Task: estimate the r2SCAN meta-GGA result for Fe₂NiAu (space group P4/mmm, tetragonal).
Answer: Drude plasma energy ħΩ_p 6.79 eV, root-mean-square Fermi velocity 7.29 ×10⁵ m/s, ρ·λ 9.13 ×10⁻¹⁶ Ω m², plasma frequency along the direction where it is lowest 6.62 eV, max. plasma freq. 6.87 eV and resistivity scaling figure of merit ρλ for the best axis 8.71 ×10⁻¹⁶ Ω m²

Task: estimate the r2SCAN meta-GGA result for Ca₂RuIr₃Ga₄ (space group P4̄m2, tetragonal).
Answer: ħω_p (intraband, unscreened) 3.70 eV, smallest principal value of unscreened ħω_p 2.01 eV, lowest plasmon excitation energy 13.78 eV, plasmonic figure of merit −ε′/ε″ at 633 nm 0.33, opaque-surface solar absorptance α_sol 37 % and light transmittance τ_v of a 10 nm layer 23 %